compound; space group; case; functional; remark; energy of substitution [eV]
alpha-MgAgSb; -; Au_Ag (9-fold site), 1 in 8; r2SCAN+D3(BJ)-ATM+SOC; doubtful: it includes the strain energy of another functional's geometry; -0.48
BaAu2Sn; P63/mmc; Ge substituting for Sn, 1 in 8; BEEF-vdW; doubtful: it includes the strain energy of another functional's geometry; 0.44
CaPd2GeSi; I4mm; Ga_Si, 1 in 5; r²SCAN; -; 0.12
AuAgF5; C2/c; Cd_Ag, 1 in 4; LDA; doubtful: it includes the strain energy of another functional's geometry; -2.99
LaIrPdAs2; P4/nmm; Zr_La, 1 in 8; PET-OMAD-S (machine-learned potential); -; 2.11
chalcopyrite CuGaS2; -; I_S, 1 in 16; SCAN+rVV10; doubtful: it includes the strain energy of another functional's geometry; 2.69
Ca2TeCl2; P-3m1; Br_Te, 1 in 6; LDA; doubtful: it includes the strain energy of another functional's geometry; 0.32
Ba2CuPoO6; Fm-3m; Te substituting for Po, 1 in 4; PET-MAD-S 1.6 (machine-learned potential); -; -1.73
β-V2O5; -; Pb_V (4-fold site), 1 in 8; LDA; doubtful: it includes the strain energy of another functional's geometry; 7.29
Pb4SnSTe4; Cm; Sb substituting for Te (site 4 of 4), 1 in 12; rVV10; -; 1.23
LuMn6Sn6; P6/mmm; Sb_Sn (site 2 of 3), 1 in 18; r2SCAN+rVV10; doubtful: it includes the strain energy of another functional's geometry; 0.02
CuCdAlTe3; Cm; Mn substituting for Cu, 1 in 6; PBEsol; doubtful; 1.13
Zr4Ru7Si6; Im-3m; Ti substituting for Zr, 1 in 8; HSE06; doubtful: it includes the strain energy of another functional's geometry; 0.72
Au7In6Sn2; R3; Sb substituting for Sn (10-fold site), 1 in 4; r²SCAN; doubtful; -0.12
Nb3Mo; Fm-3m; Mn_Mo, 1 in 8; r²SCAN; -; 0.72
BiBO3; P21/c; P_O (site 1 of 3), 1 in 24; PBEsol+D3(BJ); doubtful: it includes the strain energy of another functional's geometry; 6.47
BaCuSn; P-6m2; Co substituting for Cu, 1 in 8; HSE06; -; 0.21
Sc12TiAl3; P4/mmm; Ta substituting for Sc (site 1 of 5), 1 in 24; PBEsol; -; 0.34
TeO3; R-3c; P_Te, 1 in 8; r²SCAN; -; 0.11
LiLa2FeO6; R-3; Se_Fe, 1 in 4; r2SCAN+rVV10; not the ground state; 1.84
Ca5PdGa2; Fmmm; In substituting for Ga, 1 in 8; OFR2; doubtful: it includes the strain energy of another functional's geometry; 0.19
BiSb3Te3; C2/m; Se_Te (next to 3 Bi and 3 Sb), 1 in 18; rVV10; -; -0.24
BaZrO3; I4/mcm; Br_O (6-fold site), 1 in 24; BLYP; doubtful: it includes the strain energy of another functional's geometry; 5.88
Y2Si2O7; P21/m; Ta_Y, 1 in 8; PBEsol; -; 6.40